Simulation summary

- gaseous AlMe2(OSiH3)⁺, doublet, cation of: dimethyl(siloxo)aluminium: ωB97X-D3(BJ) shortest Al-C distance (center to ligand) 1.933 Å, longest Al-C distance (center to ligand) 2.189 Å, Al-O distance 1.632 Å, C-Al-C angle 104 degrees, smallest C-Al-O angle 110 degrees, largest C-Al-O angle 146 degrees
- (OH + H)/Si(100)-(2×1) (one pair per dimer, all OH on one side of the row), C atom (in C6H10; bonded to 2 H and 2 C; one of 2 alike) of reacted 3-hexyne (inserted into a surface Si-Si bond), coverage 0.85 per nm²: r2SCAN ΔSCF on r2SCAN+rVV10 geometries (remark: other products may be lower) core-level C 1s binding energy (from the vacuum level of the adsorbate-free surface, calibrated to one measured line) 289.33 eV
- clean W(110) single-crystal surface, ordered monolayer of the carboxylic acid C12H24O3 (R-COOH → RCOO* + ½ H2, R = 11-hydroxyundecyl), 3.54 molecules per nm², 1 per cell: optB88-vdW on rev-vdW-DF2 geometries (remark: this kind of calculation missed its lab check; such changes were mostly too negative; noisy by about 0.05 eV; a carboxylate has bent over, and binds through its carbon too) change in work function on coating -1.66 eV
- PSG with a 1:8 P:Si atomic ratio (modeled as Si32P4O74), reaction Si-O + H2O → Si-OH + H-O of one molecule with one Si-O bond, at the bond with the lowest transition state found: rev-vdW-DF2 on r2SCAN+rVV10 geometries (remark: barely checked against measurements; the glass is a bond-switching model; probably about 0.2 eV too low, to judge by coupled cluster on molecules) activation barrier (from the molecule's lowest state beside the bond) 0.73 eV
- adsorbed NH on the clean (001) surface of C54-TiSi2, coverage 0.64 per nm², intact: r2SCAN+rVV10 (remark: not checked against measurements; the thin slab distorts; the surface is metastable, as it has a lower form) adsorption energy (negative if bound) -5.59 eV
- amorphous InGaZnO4 of low density (4.75 g/cm³), O atom (bonded to 2 In, 1 Ga and 1 Zn; 3.28 Å from the defect) at an O vacancy holding one H (charge -1; as H on metal; the missing O was bonded to 1 In and 3 Zn; nearest metals Zn at 1.7 Å, In at 2.0 Å, Zn at 2.3 Å, Zn at 3.1 Å and Zn at 3.2 Å): LAK on r2SCAN geometries (remark: such values missed their lab check; a learned potential made the glass; it may ionize in a larger cell; metals trap two of the electrons, and in HSE06 such forms are almost never as stable as charge +1) quadrupole coupling C_Q of ¹⁷O -2.62 MHz
- C (Fd-3m), interstitial C next to interstitial H, in its lowest form at each charge: DFT-HSE06 lowest principal value of the elastic dipole (positive if it expands the crystal) (charge 0) 22.3 eV, middle principal value of the elastic dipole (positive if it expands the crystal) (charge 0) 22.5 eV, highest principal value of the elastic dipole (positive if it expands the crystal) (charge 0) 65.3 eV
- isolated neutral F–Ni atom pair, lowest electronic state found, relative to the separate atoms: scalar-relativistic ωB97M-V (remark: not checked against measurements) interaction energy (0.125 Å apart) 12020.1 eV, interaction energy (0.15 Å apart) 8659.5 eV, interaction energy (0.2 Å apart) 4904.4 eV, interaction energy (0.25 Å apart) 3056.7 eV, interaction energy (0.3 Å apart) 2052.1 eV, interaction energy (0.35 Å apart) 1418.8 eV
- anatase TiO2, P at an interstitial site (P_i): DFT-HSE06 (remark: this charge state isn't settled) distance from the P atom to its nearest neighbour, O (charge +5) 1.57 Å
- La/Li-substituted SrTiO3 in the perovskite structure (1 Sr-site La and 1 Sr-site Li per 4 f.u.), lowest arrangement found, stress-free, space group Cm, pseudocubic axes a ≤ b ≤ c: r2SCAN+rVV10 (remark: not checked against measurements; omits the quantum motion that keeps real SrTiO3 non-polar; includes local shifts around the defects) mean polar displacement of Ti along a 0.000 Å, mean polar displacement of Ti along b 0.115 Å, mean polar displacement of Ti along c 0.128 Å
- amorphous SiO2 with 4.1 OH per nm², reaction [C4H10O3P]* + Mo(PhEt)2 → [C4H10O3P]Mo(PhEt)* + PhEt (Mo(PhEt)2 = bis(ethylbenzene)molybdenum) at a full inhibitor layer of butylphosphonic acid (bound by BuPO3H2 + OH* → PC4H10O3* + H2O; 3.4 per nm²), 1.45 nm² cell, gas at 10 Pa: transition-state theory on r2SCAN+rVV10 (remark: not checked against measurements; from a constrained structure, not a true saddle; one patch of a glass that a learned potential made; the constraint may raise the top; the products lie above the transition state; the slab has a lower form; with estimated vibrations) log10 of the prefactor of the reaction from the adsorbed state in s⁻¹ (250 °C) 12.7
- Si substituting for Al at the Σ3 (111)[1-10] symmetric tilt grain boundary in CsCl-type IrAl, one solute atom per 0.62 nm²: DFT-r2SCAN (remark: not checked against measurements) segregation energy from a substitutional site in bulk IrAl (negative if bound) (most stable site) -1.06 eV
- OH-terminated m-HfO2(-111) (terminal OH: 2.3 nm⁻², bridging OH: 2.3 nm⁻²), Hf atom (in C6H18HfN3; bonded to 3 N, and to 2 O of the surface) of reacted Hf(NMe2)4 (split into C6H18HfN3 (on Hf and O) and C2H7N (with H from the slab, with no bond to the surface)), coverage 0.76 per nm²: r2SCAN ΔSCF on r2SCAN+rVV10 geometries (remark: its lab check passed, but had no case like this; other products may be lower; less sure for a transition metal in a compound) core-level Hf 4f7/2 binding-energy shift (relative to the substrate's own line) -0.74 eV, initial-state part of the Hf 4f7/2 shift (relative to the substrate's own line) -0.73 eV, final-state (screening) part of the Hf 4f7/2 shift (relative to the substrate's own line) -0.01 eV
- clean (110) facet of Mo, reaction Mo(C6H6)2 → C12H11Mo* + H* (by C-H scission) at a full inhibitor layer of (dimethylamino)trimethylsilane (bound by SiMe3(NMe2) → SiC5H14N* + ½ H2; 2.0 per nm²), less one molecule per cell,, 1.54 nm² cell: optB88-vdW//r2SCAN+rVV10 (remark: not checked against measurements; a structure isn't fully relaxed) transition-state energy (relative to the separated reactants) -2.60 eV, shift of the transition-state energy by the inhibitor (inhibited less uninhibited surface, each at its best site) 0.03 eV, reaction energy (from the separated reactants to the adsorbed products) -3.24 eV
- Zn and Ta co-doped wurtzite GaN (33.3% and 16.7% of cation sites, respectively), stress-free, one quasi-random Ga24Zn16Ta8N48 cell: r2SCAN+rVV10 mean Bader charge of Ga 1.66 e, mean Bader charge of Ta 2.49 e, mean Bader charge of Zn 1.12 e, mean Bader charge of N -1.62 e
- a-InGaO (In:Ga = 1:1), O atom (bonded to 1 In and 2 Ga; 3.25 Å from the defect) at interstitial H (charge +1; as a hydroxyl; nearest metals In at 2.6 Å, In at 2.7 Å, Ga at 2.8 Å, In at 2.8 Å and Ga at 2.9 Å): HSE06 on r2SCAN geometries (remark: such values missed their lab check; a learned potential made the glass) quadrupole coupling C_Q of ¹⁷O 5.18 MHz
- (100)-oriented HfF4 surface, reaction Hf* + 4 F* + SiBr4(g) → Hf vacancy + HfF3Br(g) + SiFBr3(g) at a top Hf atom (originally bonded to 6 F), 1.52 nm² cell: HSE06-D3(BJ)//r2SCAN+rVV10 (remark: r2SCAN+rVV10 missed its lab check on which materials etch) overall reaction energy per atom removed 2.93 eV
- a-InGaO (In:Ga = 3:1), Ga atom (neighbours O at 1.81, 1.85 and 1.86 Å; H at 1.64 Å; nearest metal In at 3.07 Å; 1.63 Å from the defect) at an O vacancy holding one H (charge -1; as H on metal; the missing O was bonded to 3 In and 1 Ga; nearest metals Ga at 1.6 Å, In at 2.3 Å, In at 2.6 Å, In at 3.0 Å and In at 3.6 Å): LAK ΔSCF on r2SCAN geometries (remark: not checked against measurements; a learned potential made the glass; it may ionize in a larger cell; metals trap two of the electrons, and in HSE06 such forms are almost never as stable as charge +1; without the cell's charged background, about 0.2 eV higher per unit of positive charge) core-level Ga 2p binding-energy shift (relative to its element's mean in the defect-free film) 0.07 eV
- clean (0001) facet of Ru, reaction SiH3(NiPr2) → SiH2(NiPr2)* + H* (SiH3(NiPr2) = (diisopropylamino)silane) at a full inhibitor layer of aniline (bound by aniline → C6H6N* + ½ H2; 1.9 per nm²), 1.57 nm² cell, gas at 10 Pa: transition-state theory on r2SCAN+rVV10 (remark: not checked against measurements; with estimated vibrations) log10 of the prefactor of the reaction from the adsorbed state in s⁻¹ (250 °C) 13.1, log10 of the rate constant of the reaction from the adsorbed state in s⁻¹ (250 °C) 13.0
- gaseous triethoxoaluminium (Al(OEt)3), Al atom (bonded to 3 O), isolated molecule: r2SCAN+rVV10 bond length Al-O 1.68 Å
- single Ta-for-Cu substitution in the uppermost atomic plane of Cu(100): BEEF-vdW on rescaled rev-vdW-DF2 geometries (remark: the same calculation in rev-vdW-DF2 missed its lab check on pure metals) substitution energy (Ta taken from solid Ta, Cu returned to solid Cu) 2.26 eV, segregation energy (from the like site 5.4 Å deep, negative if this site is favored) 1.10 eV
- amorphous Al2O3 with 7.2 OH per nm², reaction Mo(MeCp)(CO)2(NO) → Mo(MeCp)(CO)(NO)* + CO (Mo(MeCp)(CO)2(NO) = dicarbonyl(methylcyclopentadienyl)(nitrosyl)molybdenum) at a full inhibitor layer of bis(dimethylamino)dimethylsilane (bound by SiMe2(NMe2)2 + H* → SiC4H12N* + C2H7N; 1.8 per nm²), 1.11 nm² cell: r2SCAN+rVV10 (remark: not checked against measurements; one patch of a glass that a learned potential made; the slab has a lower form) reaction energy (from the separated reactants to the adsorbed products) 0.74 eV, reaction energy (from the separated reactants to the separated products) 0.90 eV
- one Na atom on free-standing pristine monolayer GaS, where it lands: r2SCAN+rVV10 (remark: the spin state depends on the k-mesh) Hirshfeld moment of Na 0.01 μB, net spin moment 1 μB
- bare β-Si3N4(0001), surface N atom (bonded to H and 2 Si; 0.3 Å below the adsorbate-free surface's top heavy atom) beside reacted EtOH (split into C2H5O (on Si) and H (on N)), coverage 0.67 per nm²: PBEsol ΔSCF on r2SCAN+rVV10 geometries (remark: its lab check passed, but had no case like this; the surface is metastable, as it has a lower form; other products may be lower) core-level N 1s binding energy (from the vacuum level of the adsorbate-free surface, calibrated to one measured line) 403.51 eV, core-level N 1s binding-energy shift (relative to the substrate's own line) 0.69 eV